Computed values

r2SCAN + SOC run on barium ditelluride (I4/mcm), mobile electrons (remark: The undoped crystal's own electrons and holes change the coefficient by 10 μV/K or more up to 10¹⁸ per cm³ at 600 K and up to 10¹⁹ at 900 K, and the second set's often at heavier doping and lower temperature too. Those values hang on the gap, and on giving electrons and holes the same relaxation time. r2SCAN usually makes a gap too narrow. HSE06 gives these bands a gap of 1.06 eV) finished: highest power factor normalised by the relaxation time at room temperature = 30 ×10¹⁰ W/(m K² s), highest power factor normalised by the relaxation time at 600 K = 79 ×10¹⁰ W/(m K² s), highest power factor normalised by the relaxation time at 900 K = 110 ×10¹⁰ W/(m K² s)
HSE06 + SOC run on hydrophilite (calcium chloride), hole carriers finished: thermopower S with 1e+18 carriers/cm³ at 900 K = 868 μV K⁻¹, thermopower S with 1e+19 carriers/cm³ at 900 K = 670 μV K⁻¹, thermopower S with 1e+20 carriers/cm³ at 900 K = 472 μV K⁻¹, thermopower S with 1e+21 carriers/cm³ at 900 K = 276 μV K⁻¹